Calculated properties

According to r2SCAN, Si substituting for As in K2CaMgAs2 (space group P-4m2) (1 in 8) (remark: doubtful) has a largest atomic spin magnetic moment of 0.453 Bohr magnetons. According to r2SCAN+SOC, Ti4InBiN2 (space group P-6m2) has a calculated energy band gap of 0.00 eV. At the HSE06 level, Ag2 Ca1 S4 Sn1 (space group No. 121) shows a calculated energy band gap of 2.12 eV. At the PET-OMat-S (machine-learned potential) level, a (11-20)-oriented surface of Co1 Cu1 Ir1 Rh1 (space group No. 156) (7.9 Å thick film) shows an E_surf of 2.29 J/m².